First-principles data

With r2SCAN+rVV10, we obtain for an M-phase (P21/c) HfO2 (-101) film with 8 layers of metal ions and vacuum on both sides (with 1 HF taken up on each face per 35 Å² cell) (remark: not checked against measurements) a cation layer 1 effective coordination number (layers numbered from the surface, mean of top and bottom) of 5.7, a cation layer 2 effective coordination number (layers numbered from the surface, mean of top and bottom) of 6.7, a cation layer 3 effective coordination number (layers numbered from the surface, mean of top and bottom) of 6.7 and a cation layer 4 effective coordination number (layers numbered from the surface, mean of top and bottom) of 6.8.
With r2SCAN+rVV10, we obtain for a free-standing (001) film of 6 cation layers cut from polar orthorhombic (Pca21) ZrO2 (polar axis c, in-plane lattice relaxed, with areas as cut, with 1 × (OH⁻ added on the positive face and H⁺ added on the negative face) per 27 Å² cell) (remark: not checked against measurements) a cation layer 1 effective coordination number (layers numbered from the +P face) of 5.6, a cation layer 2 effective coordination number (layers numbered from the +P face) of 6.8, a cation layer 3 effective coordination number (layers numbered from the +P face) of 6.7, a cation layer 4 effective coordination number (layers numbered from the +P face) of 6.8, a cation layer 5 effective coordination number (layers numbered from the +P face) of 6.6 and a cation layer 6 effective coordination number (layers numbered from the +P face) of 5.7.
With r2SCAN+rVV10, we obtain for an M-phase (P21/c) Hf0.5Zr0.5O2 (-101) film with 8 layers of metal ions and vacuum on both sides (Hf and Zr in alternate planes, with 1 HCl taken up on each face per 35 Å² cell) (remark: not checked against measurements) a cation layer 1 effective coordination number (layers numbered from the surface, mean of top and bottom) of 5.8, a cation layer 2 effective coordination number (layers numbered from the surface, mean of top and bottom) of 6.7, a cation layer 3 effective coordination number (layers numbered from the surface, mean of top and bottom) of 6.7 and a cation layer 4 effective coordination number (layers numbered from the surface, mean of top and bottom) of 6.8.